DFT (r2SCAN) run on alpha-Al2O3, vanadium replacing Al, defect charge of +2 finished: V off-site displacement Δr = 0.01 angstrom